DFT results

Task: estimate the DD-PBE0 on HSE06 geometries result for La on Al's site next to interstitial Cu in alpha-Al2O3 (space group R-3c) (charge +3, spin 1, about C1 symmetry, nucleus: Cu with 6 O at 1.87 to 1.93 Å and 1 Al at 2.27 Å, part of the defect and with the most spin) (remark: not checked against measurements).
Answer: quadrupole coupling eQVzz/h of ⁶³Cu 14.1 MHz

Task: estimate the PBEsol on HSE06 geometries result for Cu_Mg in MgO (magnesium oxide) (space group #225) (charge +1, spin 1, about Oh symmetry, nucleus: Cu with 6 O at 2.03 Å, part of the defect and with the most spin) (remark: not checked against measurements).
Answer: quadrupole coupling eQVzz/h of ⁶³Cu 0.00 MHz

Q: What does r2SCAN on HSE06 geometries give for Y on Hf's site next to interstitial Cu in monoclinic HfO2 (space group P21/c) (charge -1, spin 1/2, about C1 symmetry, nucleus: Cu with 3 O at 1.94 to 2.19 Å and 4 Hf at 2.57 to 2.75 Å, part of the defect and with the most spin) (remark: not checked against measurements; this charge is never the stable one)?
A: The quadrupole coupling eQVzz/h of ⁶³Cu is -43.5 MHz.